DFT results

La4B2N5(310) surface in #12 | r2SCAN | surface energy per unit area 1.04 J/m^2
theta-TaN in P-6m2, (30-31) surface | PBEsol | surface energy per unit area 3.22 J/m^2
Ba2TiO4 in P21/c, (102) surface | r2SCAN | surface energy per unit area 0.71 J/m^2
Ga15BN16(211) surface in #229 | r2SCAN (remark: perhaps lowered by a distortion) | surface energy per unit area 0.91 J/m^2
CdSb2(110) surface in #98 | r2SCAN+rVV10 (remark: may be polar) | surface energy per unit area 0.72 J/m^2
ZnCdMg2S4(110) surface in #121 | r2SCAN+rVV10 | surface energy per unit area 0.71 J/m^2
Pb3BaO4(21-30) surface in #190 | r2SCAN+rVV10 | surface energy per unit area 0.59 J/m^2
Ti4ZnN3(10-12) surface in #194 | r2SCAN | surface energy per unit area 1.97 J/m^2